Ag5VS4Cl2 in Amm2 by r2SCAN meta-GGA => conduction-band density-of-states effective mass 0.75 m0, electron effective density of states (Nc) at 300 K 1.6e+19 cm^-3, energy of the next conduction band above the lowest one 0.21 eV, hole effective mass mh* 0.71 m0, density-of-states mass md* for holes 1.4 m0, VB effective density of states at 300 K 4.3e+19 cm^-3
PdCu3Au in C2/c by r2SCAN meta-GGA => density of states at the Fermi level with spin-orbit coupling 0.29 per eV per atom
SrY2IrO6 in P2_1/c by r2SCAN meta-GGA => bulk elastic modulus 122 GPa
Sc3TiAs4 in Cmmm by r2SCAN meta-GGA => enthalpy of formation -1.43 eV per atom
BaOs2F12 in P-1 by r2SCAN+rVV10 => conduction-band density-of-states effective mass 26 m0, electron effective density of states (Nc) at 300 K 3.4e+21 cm^-3, ΔE to next CB (same spin) 0.02 eV, density-of-states mass md* for holes 26 m0, VB effective density of states at 300 K 3.4e+21 cm^-3, valence-band separation Ev1 − Ev2 within the VBM spin channel 0.00 eV
Rb2KNaO2 in Ibam by r2SCAN meta-GGA => energy separation ΔE to the next valence band 0.05 eV
Y4InSnN2 in P-6m2 by r2SCAN meta-GGA => cell volume per atom 21.0 Å3/atom
Ag3Al2F9 in R-3c by r2SCAN with spin–orbit coupling => spin-splitting energy ΔE (VB) 0.00 meV, valence-band spin-splitting coefficient α 0.00 eV Å, spin splitting ΔCB 0.00 meV, k-linear conduction-band spin-splitting coefficient 0.00 eV Å
V3W2 in C2/m by r2SCAN meta-GGA => enthalpy of formation -0.07 eV per atom
Y2Fe4RhB4 in Fmmm by r2SCAN meta-GGA => enthalpy of formation -0.41 eV per atom
Ti2Zn2In in Cmmm by r2SCAN meta-GGA => density of states at the Fermi level 0.41 per eV per atom
La2NiSn3 in Cm by r2SCAN meta-GGA => stiffness coefficient c46 -8.1 GPa
CaLaRh in P3m1 by r2SCAN+rVV10 => real part of the dielectric function at 633 nm -1.1, ε″(633 nm) 15
WFe14Si in Cmmm by r2SCAN meta-GGA => Bader volume averaged over W sites 14.9 Å³, Bader volume averaged over Fe sites 11.5 Å³, Bader volume averaged over Si sites 13.8 Å³
Mg4AgAu3 in R-3m by r2SCAN meta-GGA => cell volume per atom 17.6 Å3/atom
AlTiV2O6 in R3 by r2SCAN+U => ratio of bulk to shear moduli (K/G) 2.41, longitudinal elastic wave velocity (vl) 8.60 km s⁻¹, vt 4.45 km s⁻¹, Debye velocity 4.98 km s⁻¹, Debye temp. 691 K, minimum phonon thermal conductivity 2.1 W/m-K
Fe7Ir in I4/mmm by r2SCAN meta-GGA => magnetic polarization J 2.39 T, spin polarization ratio at the Fermi level -58 %
BaGeF in R-3m by r2SCAN meta-GGA => bulk elastic modulus 53 GPa
Ti2CoRhSb2 in Pm by r2SCAN meta-GGA => average Bader charge of Ti 1.42 e, average Bader charge of Co -0.91 e, average Bader charge of Rh -1.33 e, average Bader charge of Sb -0.30 e
TeOF2 in Pca21 by r2SCAN+rVV10 shifted to the HSE06 gap => n(0) 1.83, high-frequency relative permittivity 3.34, index of refraction at 589 nm 1.87, birefringence in the long-wavelength limit 0.111, birefringence value (Δn) at λ = 589 nm 0.126, Abbe's number 27
MnP2O8 in C2/c by r2SCAN+U => Bader volume averaged over Mn sites 6.4 Å³, Bader volume averaged over P sites 2.8 Å³, Bader volume averaged over O sites 14.7 Å³
BaMg2Bi2 in P-3m1 by HSE06 hybrid DFT => calculated bandgap energy 1.12 eV
Zr5CSb3 in P6_3/mcm by r2SCAN meta-GGA => average Bader charge of Zr 1.34 e, average Bader charge of C -2.00 e, average Bader charge of Sb -1.56 e
Ba2EuReO6 in I4/m by r2SCAN meta-GGA => Drude plasma energy ħΩ_p 1.42 eV, vF,rms 1.58 ×10⁵ m/s, product of resistivity and mean free path 40.3 ×10⁻¹⁶ Ω m², minimum plasma frequency 1.34 eV, largest principal plasma frequency 1.57 eV, product of bulk resistivity and mean free path (ρ0λ) along the optimal axis 31.5 ×10⁻¹⁶ Ω m²
Cs2CdFe(CN)6 in Fm-3m by r2SCAN meta-GGA => electron effective mass 3.70 m0
Hg2CrPaO6 in R-3 by r2SCAN+U shifted to the HSE06 gap => n(0) 2.32, high-frequency relative permittivity 5.37, index of refraction at 589 nm 2.41, birefringence in the long-wavelength limit 0.121, birefringence value (Δn) at λ = 589 nm 0.146, photon energy at which the direct absorption coefficient reaches 1 μm⁻¹ 3.12 eV
Hf4InGaC2 in P-6m2 by r2SCAN meta-GGA => Hf 5d PDOS at EF (states/eV/Hf atom) 0.38, In 5s PDOS at EF (states/eV/In atom) 0.028, In 5p PDOS at EF (states/eV/In atom) 0.11, Ga 4s PDOS at EF (states/eV/Ga atom) 0.024, Ga 4p PDOS at EF (states/eV/Ga atom) 0.12, C 2p PDOS at EF (states/eV/C atom) 0.032
WNi12Sn3 in P4/mmm by r2SCAN meta-GGA => electric field gradient Vzz at W 7.64 ×10²¹ V/m², ηQ(W) 0.00
Rb2LiSbS4 in Fddd by r2SCAN+rVV10 => enthalpy of formation -1.00 eV per atom
Sr2Al3 in Fdd2 by r2SCAN meta-GGA => Drude plasma energy ħΩ_p 2.61 eV, vF,rms 3.25 ×10⁵ m/s, product of resistivity and mean free path 26.7 ×10⁻¹⁶ Ω m², minimum plasma frequency 1.93 eV, largest principal plasma frequency 3.54 eV, product of bulk resistivity and mean free path (ρ0λ) along the optimal axis 15.9 ×10⁻¹⁶ Ω m²
La2PuTaN5 in Cmc2_1 by r2SCAN meta-GGA => electron effective mass 1.10 m0
BaLa3Te4 in Cmmm by r2SCAN+rVV10 => λ at the reflectance dip 540 nm, reflectance at the dip minimum 9 %